Calculated properties

LDA predicts that Sb₂Te₃Se₂ (space group #8) has a volume of 29.6 Å³ per atom.
GGA-PBEsol gives VNiPd6 (space group P4/mmm) a volume of 13.8 Å³ per atom.